## NbTa<sub>3</sub>O<sub>10</sub> (space group Pm)
r2SCAN meta-GGA results
average bond length from Nb to its 5 closest atoms: 1.926 angstrom